MgZnO2 (P-4m2) by DFT-PBE → highest zone-centre vibration of the computed cell 517.5 cm⁻¹, energy of mixing from ZnO and MgO in the F-43m structure -13.71 meV/atom
WMoS4, In atom occupying a Mo lattice site in a sheet, +1% in-plane biaxial strain, 25% In doping by rSCAN (remark: doubtful) → net spin moment of the cell 1 μB
monoclinic AlBN2 (Pm), neutral N self-interstitial, supercell size: 32 atoms by DFT (LDA) → net spin moment of the cell 1 μB, largest spin moment on one atom 0.174 μB
MnB2MoO6 (R-3), Cr substituting for Mo, 1 in 4 by DFT-PBEsol → net spin moment of the cell 11.97 μB, largest spin moment on one atom 4.324 μB
TiVS2, (010) surface slab, ~12 Å thick, indexed on the ordered crystal's axes, outermost Ti replaced by Cr by DFT-PBEsol (remark: doubtful) → magnetic moment 0.3 μB/atom
monoclinic InAl2AsSb2(0 1 0) slab (Cm), 6.6 Å thick layer by HSE06+D3(BJ) → ionization potential 5.3 eV
hcp Co(0001) slab, 10.1 Å thick layer by DFT (LDA) (remark: doubtful: it includes the strain energy of another functional's geometry) → surface energy 3.1 J/m2 [expt.: Co (β (HCP), P63/mmc): mean surface energy = 2.1 J/m²]
cubic SiGe7 (P-43m) by GFN1-xTB (tight binding) → transverse speed of sound in a polycrystal 2.749 km/s, elastic Debye temperature 316.4 K
tetragonal Ag2CuNiIn8 (P422) by DFT (LDA) (remark: doubtful: it includes the strain energy of another functional's geometry) → energy of mixing from AgCuIn4 and AgNiIn4 in the I422 structure -0.808 meV/atom
rhombohedral Al2PAs (R3m) by HSE06@PBE → calculated smallest direct gap 3.007 eV
SnGeSSe (P21/m) by PBE0@PBE → calculated smallest direct gap 1.772 eV
monoclinic RbNaH2O2 (Pm), Ag atom occupying a Na lattice site, 1 in every 6 substituted by DFT-PBE → substitution energy 2.2 eV
ZrWMo2Si4 (Pmm2), Ag substituting for W, 1 in 4 by DFT-PBE → substitution energy 0.9 eV
orthorhombic PtPd2Ni3Si3(0 1 0) slab (Amm2), 5.3 Å thick layer by DFT-PBEsol (remark: doubtful: it includes the strain energy of another functional's geometry) → surface energy 2.1 J/m2
KAuO2 (P21/c) by DFT-r2SCAN (remark: doubtful: it includes the strain energy of another functional's geometry) → formation energy -0.7 eV/atom
orthorhombic In3GaPSb2As (Pmm2) by DFT-PBEsol → formation energy -0.1 eV/atom
tetragonal MgRuSn4 (I4/mcm) by BLYP → density of states within about 0.4 eV of the Fermi level 0.239 states/eV per atom
trigonal Zn4S3Se (P3m1), neutral Zn vacancy (site 4 of 4), supercell size: 32 atoms by DFT (LDA) (remark: doubtful: the moment doesn't fit the electron count, so bands are partly filled on this k-mesh) → net spin moment of the cell 0.553 μB, largest spin moment on one atom 0.078 μB
monoclinic Y2ScAlN4 (P2/m), neutral Y vacancy (site 1 of 2), 32 atoms per supercell, pure elements as reference by DFT-PBEsol → formation energy 8.0 eV
tetragonal PdAu2 (I4/mmm), neutral Pd vacancy, in the gold-rich limit, using a cell of 27 atoms by PET-OMat-S (machine-learned potential) → formation energy 0.6 eV
TiCrC2 (R-3m), (11-20) surface, 7.3 Å film by RPBE → work function 4.0 eV
zinc-blende SiGe(1 1 0) slab, 5.9-Å-thick slab passivated with hydrogen by r²SCAN+rVV10 (remark: doubtful: it includes the strain energy of another functional's geometry) → surface energy relative to the bulk and H2 molecules 0.338 J/m²
zinc-blende BP(1 1 0) slab, 19.2 Å thick layer by DFT-HSE06 → ionization potential 5.9 eV
trigonal InGaSe2 (P3m1), 2D sheet, 4 monolayers by PET-OMat-S+D3(BJ) (machine-learned potential) → cleavage energy 0.3 J/m2